Computed values

Li19Ga8C48 [P-3m1, trigonal] by r²SCAN+rVV10 => crystal elongation from the Wulff construction 1, Wulff shape flatness 9.56, area fraction of the dominant facet family in the Wulff shape 83 %, weighted surface energy of the Wulff shape 0.60 J/m^2, degree of sphericity of the equilibrium crystal habit 0.45
ordered K0.75Na0.25Ir2ZnGe2 [P4mm, tetragonal] by r²SCAN+rVV10 => crystal elongation from the Wulff construction 1, Wulff shape flatness 4.71, area fraction of the dominant facet family in the Wulff shape 70 %, weighted surface energy of the Wulff shape 0.44 J/m^2, formation energy E_f of 5 nm NPs -0.075 eV atom⁻¹, degree of sphericity of the equilibrium crystal habit 0.64
TbMgRhIn3 [Pmma, orthorhombic] by r²SCAN+rVV10 => crystal elongation from the Wulff construction 1.04, Wulff shape flatness 1.02, area fraction of the dominant facet family in the Wulff shape 43 %, weighted surface energy of the Wulff shape 1.28 J/m^2, formation energy E_f of 5 nm NPs -0.385 eV atom⁻¹, degree of sphericity of the equilibrium crystal habit 0.95
B-diniobium pentoxide [C2/c, monoclinic] by DFT (r2SCAN) => crystal elongation from the Wulff construction 1.33, Wulff shape flatness 1.08, area fraction of the dominant facet family in the Wulff shape 33 %, weighted surface energy of the Wulff shape 0.88 J/m^2, formation energy E_f of 5 nm NPs -2.801 eV atom⁻¹, degree of sphericity of the equilibrium crystal habit 0.90
AlB2-type ZrB2 [P6/mmm] by DFT (r2SCAN) => crystal elongation from the Wulff construction 1, Wulff shape flatness 1, weighted surface energy of the Wulff shape 3.08 J/m^2, formation energy E_f of 5 nm NPs -0.811 eV atom⁻¹, degree of sphericity of the equilibrium crystal habit 0.94
Li8NbO6 [P-1, triclinic] by DFT (r2SCAN) => crystal elongation from the Wulff construction 1.18, Wulff shape flatness 1.6, area fraction of the dominant facet family in the Wulff shape 42 %, weighted surface energy of the Wulff shape 0.70 J/m^2
BaAg3Sb2 [C2/m] by r²SCAN+rVV10 => crystal elongation from the Wulff construction 1.08, Wulff shape flatness 1.14, area fraction of the dominant facet family in the Wulff shape 18 %, weighted surface energy of the Wulff shape 0.69 J/m^2, formation energy E_f of 5 nm NPs -0.318 eV atom⁻¹, degree of sphericity of the equilibrium crystal habit 0.94
Ti3AlC [Pm-3m, cubic] by DFT (r2SCAN) => crystal elongation from the Wulff construction 1, Wulff shape flatness 1, area fraction of the dominant facet family in the Wulff shape 65 %, weighted surface energy of the Wulff shape 2.27 J/m^2, formation energy E_f of 5 nm NPs -0.397 eV atom⁻¹, degree of sphericity of the equilibrium crystal habit 0.92
KZr2Se4 [Pnma] by r²SCAN+rVV10 => crystal elongation from the Wulff construction 1.2, Wulff shape flatness 1.1, area fraction of the dominant facet family in the Wulff shape 36 %, weighted surface energy of the Wulff shape 0.57 J/m^2, formation energy E_f of 5 nm NPs -1.480 eV atom⁻¹, degree of sphericity of the equilibrium crystal habit 0.91
Cu2HgSnTe4 [I-42m, tetragonal] by r²SCAN+rVV10 => crystal elongation from the Wulff construction 1, Wulff shape flatness 1.09, area fraction of the dominant facet family in the Wulff shape 31 %, weighted surface energy of the Wulff shape 0.46 J/m^2, formation energy E_f of 5 nm NPs -0.058 eV atom⁻¹, degree of sphericity of the equilibrium crystal habit 0.96
Hf2Zr3N4 [P-3m1] by DFT (r2SCAN) => crystal elongation from the Wulff construction 1.03, Wulff shape flatness 1, area fraction of the dominant facet family in the Wulff shape 91 %, weighted surface energy of the Wulff shape 1.67 J/m^2, formation energy E_f of 5 nm NPs -1.534 eV atom⁻¹, degree of sphericity of the equilibrium crystal habit 0.83
RbTlCa6Nb16O32 [P1, triclinic] by DFT (r2SCAN) => crystal elongation from the Wulff construction 1.03, Wulff shape flatness 4.54, area fraction of the dominant facet family in the Wulff shape 71 %, weighted surface energy of the Wulff shape 0.68 J/m^2, formation energy E_f of 5 nm NPs -2.684 eV atom⁻¹, degree of sphericity of the equilibrium crystal habit 0.62
Mg4In15Bi [P4/mmm] by r²SCAN+rVV10 => crystal elongation from the Wulff construction 1, Wulff shape flatness 1.2, weighted surface energy of the Wulff shape 0.51 J/m^2, formation energy E_f of 5 nm NPs 0.065 eV atom⁻¹
KSr2Ni5Ge5 [P4/mmm, tetragonal] by r²SCAN+rVV10 => crystal elongation from the Wulff construction 1, Wulff shape flatness 6.75, area fraction of the dominant facet family in the Wulff shape 78 %, formation energy E_f of 5 nm NPs -0.335 eV atom⁻¹
CaHgC4 [Fmmm, orthorhombic] by r²SCAN+rVV10 => crystal elongation from the Wulff construction 1.02, Wulff shape flatness 3.99, area fraction of the dominant facet family in the Wulff shape 48 %, weighted surface energy of the Wulff shape 0.95 J/m^2, formation energy E_f of 5 nm NPs -0.042 eV atom⁻¹, degree of sphericity of the equilibrium crystal habit 0.69
Cu2ZnSnTe3Se [Cm] by r²SCAN+rVV10 => crystal elongation from the Wulff construction 1.02, Wulff shape flatness 1.08, area fraction of the dominant facet family in the Wulff shape 20 %, weighted surface energy of the Wulff shape 0.50 J/m^2, formation energy E_f of 5 nm NPs -0.185 eV atom⁻¹, degree of sphericity of the equilibrium crystal habit 0.95
LiZnIn7Te8 [R3m] by r²SCAN+rVV10 => crystal elongation from the Wulff construction 1
Sc2O2Te [I4/mmm, tetragonal] by DFT (r2SCAN) => crystal elongation from the Wulff construction 1
CsTi24O6N21 [Cm] by DFT (r2SCAN) => crystal elongation from the Wulff construction 1, Wulff shape flatness 5.64, area fraction of the dominant facet family in the Wulff shape 75 %, weighted surface energy of the Wulff shape 0.72 J/m^2, formation energy E_f of 5 nm NPs -2.060 eV atom⁻¹, degree of sphericity of the equilibrium crystal habit 0.57
ordered ScSe0.25S0.75 [Cmmm, orthorhombic] by DFT (r2SCAN) => crystal elongation from the Wulff construction 1, Wulff shape flatness 1.01, area fraction of the dominant facet family in the Wulff shape 66 %, weighted surface energy of the Wulff shape 0.61 J/m^2, formation energy E_f of 5 nm NPs -1.934 eV atom⁻¹, degree of sphericity of the equilibrium crystal habit 0.81
Ge3I4Br2 [P21/c, monoclinic] by r²SCAN+D4 => crystal elongation from the Wulff construction 1.08, Wulff shape flatness 1.87, area fraction of the dominant facet family in the Wulff shape 42 %, degree of sphericity of the equilibrium crystal habit 0.86
Li2Co12Ni7 [P-3m1, trigonal] by DFT (r2SCAN) => crystal elongation from the Wulff construction 1, Wulff shape flatness 1.81, area fraction of the dominant facet family in the Wulff shape 47 %, weighted surface energy of the Wulff shape 1.68 J/m^2, formation energy E_f of 5 nm NPs 0.176 eV atom⁻¹
Zr6CO2 [P-31m, trigonal] by DFT (r2SCAN) => crystal elongation from the Wulff construction 1.01, Wulff shape flatness 1, area fraction of the dominant facet family in the Wulff shape 29 %, weighted surface energy of the Wulff shape 1.70 J/m^2, formation energy E_f of 5 nm NPs -1.299 eV atom⁻¹, degree of sphericity of the equilibrium crystal habit 0.95
monoclinic BaBiO3 [C2/m] by DFT (r2SCAN) => crystal elongation from the Wulff construction 1.08, Wulff shape flatness 1.06, area fraction of the dominant facet family in the Wulff shape 19 %, weighted surface energy of the Wulff shape 0.65 J/m^2, formation energy E_f of 5 nm NPs -1.910 eV atom⁻¹, degree of sphericity of the equilibrium crystal habit 0.95
RbKHf6Ti9C12O6 [P-31m, trigonal] by DFT (r2SCAN) => crystal elongation from the Wulff construction 1, area fraction of the dominant facet family in the Wulff shape 81 %
Mo [Im-3m] by DFT (r2SCAN) => crystal elongation from the Wulff construction 1, Wulff shape flatness 1, weighted surface energy of the Wulff shape 3.13 J/m^2, formation energy E_f of 5 nm NPs 0.375 eV atom⁻¹, degree of sphericity of the equilibrium crystal habit 0.97; vs observed: mean surface energy = 2.6 J/m²
Cr2ZrTe4 [Cm, monoclinic] by r²SCAN+rVV10 => crystal elongation from the Wulff construction 1.12, Wulff shape flatness 1.29, area fraction of the dominant facet family in the Wulff shape 35 %, weighted surface energy of the Wulff shape 0.54 J/m^2, formation energy E_f of 5 nm NPs -0.526 eV atom⁻¹, degree of sphericity of the equilibrium crystal habit 0.89
CdGe11Te12 [P3m1] by r²SCAN+D4 => crystal elongation from the Wulff construction 1
alpha-V2O5 [Pmmn] by r²SCAN+D4 => crystal elongation from the Wulff construction 1.37, Wulff shape flatness 2.4, area fraction of the dominant facet family in the Wulff shape 46 %, weighted surface energy of the Wulff shape 0.42 J/m^2, formation energy E_f of 5 nm NPs -2.448 eV atom⁻¹, degree of sphericity of the equilibrium crystal habit 0.77
La5Ir2O12 [C2/m, monoclinic] by DFT (r2SCAN) => crystal elongation from the Wulff construction 1.09, Wulff shape flatness 1.3, area fraction of the dominant facet family in the Wulff shape 45 %, weighted surface energy of the Wulff shape 0.99 J/m^2, formation energy E_f of 5 nm NPs -2.682 eV atom⁻¹, degree of sphericity of the equilibrium crystal habit 0.90
Co2Al5 [P63/mmc] by DFT (r2SCAN) => crystal elongation from the Wulff construction 1.01, Wulff shape flatness 1, area fraction of the dominant facet family in the Wulff shape 26 %, weighted surface energy of the Wulff shape 1.78 J/m^2, formation energy E_f of 5 nm NPs -0.222 eV atom⁻¹, degree of sphericity of the equilibrium crystal habit 0.96
BaSc2Se4 [Pmmn, orthorhombic] by DFT (r2SCAN) (remark: with most of the surface rearranged) => crystal elongation from the Wulff construction 1.19, Wulff shape flatness 1.07, area fraction of the dominant facet family in the Wulff shape 29 %, weighted surface energy of the Wulff shape 0.53 J/m^2, formation energy E_f of 5 nm NPs -1.996 eV atom⁻¹, degree of sphericity of the equilibrium crystal habit 0.93